formula & space group & system & functional & remark & result \\
\hline
lead zirconium titanium oxide Pb2ZrTiO6 & #107 & nitrogen substituting for oxygen (site 1 of 3), with 16.7% nitrogen & DFT (PBEsol) & - & change in volume per atom 1.574 % \\
NbSi3C4(11-20) surface & #156 & d_slab = 4.7 Å & MACE-MPA-0 (machine-learned potential) & - & surface energy 2.1 J/m2 \\
Ni-Cu-Al compound NiCuAl & #216 & - & DFT-LDA & - & density of states within about 0.2 eV of the Fermi level 0.498 states/eV per atom; mean Fermi velocity 6.940 10⁵ m/s \\
Zr2Pt3S3Se7 & P3m1 & neutral Zr vacancy (next to 6 Se), 45-atom cell & PBE+D3(BJ) & - & density of states within about 0.4 eV of the Fermi level 0.318 states/eV per atom \\
InGaSSe & #160 & - & r²SCAN+D3(BJ) & - & hole mass (harmonic mean over directions) 0.292 m_e \\
wurtzite AlP(10-10) surface & #186 & d_slab = 13.4 Å & MACE-MPA-0 (machine-learned potential) & - & surface energy 0.8 J/m2 \\
niobium molybdenum selenide NbMoSe4 & - & gallium substituting for niobium in a sheet, with 16.7% gallium & SCAN & doubtful & density of states within about 0.4 eV of the Fermi level 0.392 states/eV per atom \\
Mo6IrPt & Pm-3 & Ni substituting for Pt, 1 in 4 & r2SCAN meta-GGA & - & substitution energy 0.5 eV \\
barium oxide BaO10 & #124 & - & MACE-MPA-0 (machine-learned potential) & doubtful: it includes the strain energy of another functional's geometry & formation energy -0.6 eV/atom \\
GeBiSbTe4 & #160 & freestanding sheet, 1 ML & HSE06 hybrid DFT & doubtful & ionization potential 4.7 eV \\
indium antimonide InSb & #156 & germanium substituting for indium, 1-in-18 replacement & PET-OMAD-S (machine-learned potential) & - & substitution energy 0.6 eV \\
1T-TiSe2 & - & freestanding sheet, 1 ML & DFT-LDA & - & work function 5.5 eV \\